Calculated properties

Calculations on orthorhombic La3Pd4Si4 in Immm with r²SCAN yield a unscreened plasma energy of free electrons of 3.50 eV, a least unscreened plasma energy over polarisations of 2.75 eV, a lowest plasmon of 13.75 eV, a plasmonic quality −ε1/ε2 at 633 nm of 0.10, a sunlight absorbed by an opaque piece of 46 % and a daylight through a 10 nm film of 45 %.
With r²SCAN, we obtain for monoclinic Hf3NiSi3 in C2/m a unscreened plasma energy of free electrons of 2.62 eV, a least unscreened plasma energy over polarisations of 2.46 eV, a lowest plasmon of 19.21 eV, a sunlight absorbed by an opaque piece of 47 %, a daylight through a 10 nm film of 25 % and a width of hyperbolic range of 0.00 eV.
Calculations on hexagonal Y3RuAl3Si2 in P-62m with r²SCAN yield a unscreened plasma energy of free electrons of 2.11 eV, a least unscreened plasma energy over polarisations of 1.88 eV, a lowest plasmon of 15.32 eV, a sunlight absorbed by an opaque piece of 51 %, a daylight through a 10 nm film of 24 % and a width of hyperbolic range of 0.00 eV.
Calculations on tetragonal Sc2Ni2Rh4P in I4/mmm with r²SCAN yield a unscreened plasma energy of free electrons of 2.89 eV, a least unscreened plasma energy over polarisations of 2.48 eV, a lowest plasmon of 12.58 eV, a plasmonic quality −ε1/ε2 at 633 nm of 0.06, a sunlight absorbed by an opaque piece of 42 % and a daylight through a 10 nm film of 20 %.
Calculations on orthorhombic La2Ir2Cu in Immm with r²SCAN yield a unscreened plasma energy of free electrons of 4.05 eV, a least unscreened plasma energy over polarisations of 3.53 eV, a lowest plasmon of 12.47 eV, a sunlight absorbed by an opaque piece of 47 %, a daylight through a 10 nm film of 25 % and a width of hyperbolic range of 0.00 eV.
With r²SCAN, we obtain for Mg4Au5Bi in P4/mmm a unscreened plasma energy of free electrons of 6.40 eV, a least unscreened plasma energy over polarisations of 5.22 eV, a lowest plasmon of 9.35 eV, a plasmonic quality −ε1/ε2 at 633 nm of 1.3, a sunlight absorbed by an opaque piece of 20 % and a daylight through a 10 nm film of 21 %.
Calculations on hexagonal Cu6GaGe in P-6m2 with r²SCAN yield a unscreened plasma energy of free electrons of 7.48 eV, a least unscreened plasma energy over polarisations of 7.20 eV, a lowest plasmon of 15.08 eV, a plasmonic quality −ε1/ε2 at 633 nm of 0.23, a sunlight absorbed by an opaque piece of 26 % and a daylight through a 10 nm film of 27 %.
Calculations on orthorhombic BaPd5P2 in Immm with r²SCAN yield a unscreened plasma energy of free electrons of 3.53 eV, a least unscreened plasma energy over polarisations of 2.24 eV, a lowest plasmon of 21.02 eV, a sunlight absorbed by an opaque piece of 50 %, a daylight through a 10 nm film of 35 % and a width of hyperbolic range of 0.00 eV.
With r²SCAN, we obtain for hexagonal BaZn5 in P6/mmm a unscreened plasma energy of free electrons of 5.43 eV, a least unscreened plasma energy over polarisations of 5.02 eV, a lowest plasmon of 10.82 eV, a plasmonic quality −ε1/ε2 at 633 nm of 0.19, a sunlight absorbed by an opaque piece of 32 % and a daylight through a 10 nm film of 15 %.
Calculations on rhombohedral Sr2Ca2Zn3 in R-3m with r²SCAN yield a unscreened plasma energy of free electrons of 2.57 eV, a least unscreened plasma energy over polarisations of 2.50 eV, a lowest plasmon of 9.35 eV, a plasmonic quality −ε1/ε2 at 633 nm of 0.80, a sunlight absorbed by an opaque piece of 33 % and a daylight through a 10 nm film of 46 %.
Calculations on YHfP2 in R-3m with r²SCAN yield a unscreened plasma energy of free electrons of 5.26 eV, a least unscreened plasma energy over polarisations of 5.14 eV, a lowest plasmon of 18.08 eV, a sunlight absorbed by an opaque piece of 53 %, a daylight through a 10 nm film of 48 % and a width of hyperbolic range of 0.00 eV.
Calculations on LaRh4B in P6/mmm with r²SCAN yield a unscreened plasma energy of free electrons of 3.94 eV, a least unscreened plasma energy over polarisations of 3.37 eV, a lowest plasmon of 9.79 eV, a plasmonic quality −ε1/ε2 at 633 nm of 0.09, a sunlight absorbed by an opaque piece of 37 % and a daylight through a 10 nm film of 16 %.
With r²SCAN, we obtain for tetragonal NdFe2Ge2 in I4/mmm a unscreened plasma energy of free electrons of 3.89 eV, a least unscreened plasma energy over polarisations of 3.70 eV, a lowest plasmon of 15.93 eV, a sunlight absorbed by an opaque piece of 48 %, a daylight through a 10 nm film of 33 % and a width of hyperbolic range of 0.00 eV.
Calculations on monoclinic La4CNF2 in P2/m with r²SCAN yield a unscreened plasma energy of free electrons of 4.02 eV, a least unscreened plasma energy over polarisations of 2.97 eV, a lowest plasmon of 11.54 eV, a plasmonic quality −ε1/ε2 at 633 nm of 0.27, a sunlight absorbed by an opaque piece of 48 % and a daylight through a 10 nm film of 70 %.
Calculations on Rh3AgZn4 in P4/mmm with r²SCAN yield a unscreened plasma energy of free electrons of 5.37 eV, a least unscreened plasma energy over polarisations of 4.41 eV, a plasmonic quality −ε1/ε2 at 633 nm of 0.19, a sunlight absorbed by an opaque piece of 38 %, a daylight through a 10 nm film of 27 % and a width of hyperbolic range of 0.00 eV.
Calculations on rhombohedral Mg4Pd5Sn4 in R3m with r²SCAN yield a unscreened plasma energy of free electrons of 5.93 eV, a least unscreened plasma energy over polarisations of 5.18 eV, a lowest plasmon of 2.62 eV, a width of clear window above plasmon of 0.00 eV, a plasmonic quality −ε1/ε2 at 633 nm of 2.8 and a sunlight absorbed by an opaque piece of 25 %.
With r²SCAN, we obtain for cubic Ni2FeS4 in Fd-3m a unscreened plasma energy of free electrons of 2.23 eV, a lowest plasmon of 21.28 eV, a sunlight absorbed by an opaque piece of 54 %, a daylight through a 10 nm film of 25 % and a mean interband ε2 from 800 to 2500 nm of 13.
Calculations on rhombohedral Ta5Ga2C3 in R-3m with r²SCAN yield a unscreened plasma energy of free electrons of 3.30 eV, a least unscreened plasma energy over polarisations of 1.62 eV, a lowest plasmon of 22.19 eV, a sunlight absorbed by an opaque piece of 44 %, a daylight through a 10 nm film of 16 % and a width of hyperbolic range of 0.00 eV.
With r²SCAN, we obtain for rhombohedral Ba2PdAgAl6 in R-3m a unscreened plasma energy of free electrons of 3.12 eV, a least unscreened plasma energy over polarisations of 3.04 eV, a lowest plasmon of 11.34 eV, a sunlight absorbed by an opaque piece of 43 %, a daylight through a 10 nm film of 20 % and a width of hyperbolic range of 0.00 eV.
With r²SCAN, we obtain for monoclinic ZrPd2Au2 in C2/m a unscreened plasma energy of free electrons of 4.04 eV, a least unscreened plasma energy over polarisations of 3.57 eV, a lowest plasmon of 11.05 eV, a sunlight absorbed by an opaque piece of 47 %, a daylight through a 10 nm film of 18 % and a width of hyperbolic range of 0.00 eV.
With r²SCAN, we obtain for Ta2RuPt in I4/mmm a unscreened plasma energy of free electrons of 6.32 eV, a least unscreened plasma energy over polarisations of 4.93 eV, a lowest plasmon of 14.26 eV, a sunlight absorbed by an opaque piece of 38 %, a daylight through a 10 nm film of 16 % and a width of hyperbolic range of 0.00 eV.
With r²SCAN, we obtain for tetragonal LaYNb in P4/nmm a unscreened plasma energy of free electrons of 3.40 eV, a least unscreened plasma energy over polarisations of 2.48 eV, a lowest plasmon of 11.27 eV, a plasmonic quality −ε1/ε2 at 633 nm of 0.23, a sunlight absorbed by an opaque piece of 37 % and a daylight through a 10 nm film of 22 %.
Calculations on orthorhombic Ti2Rh3Ge in Cmmm with r²SCAN yield a unscreened plasma energy of free electrons of 4.29 eV, a least unscreened plasma energy over polarisations of 2.54 eV, a lowest plasmon of 14.56 eV, a sunlight absorbed by an opaque piece of 44 %, a daylight through a 10 nm film of 17 % and a width of hyperbolic range of 0.00 eV.
Calculations on rhombohedral Sc5SeS4 in R-3m with r²SCAN yield a unscreened plasma energy of free electrons of 4.92 eV, a least unscreened plasma energy over polarisations of 4.02 eV, a lowest plasmon of 2.77 eV, a width of clear window above plasmon of 0.52 eV, a plasmonic quality −ε1/ε2 at 633 nm of 2.0 and a sunlight absorbed by an opaque piece of 30 %.